vdW-DF run on K2PbMoWO8 (space group R3m) (remark: doubtful: it includes the strain energy of another functional's geometry) finished: ΔH_mix relative to K2PbMo2O8 (R-3m) and K2PbW2O8 (R-3m) = 0.415 meV atom⁻¹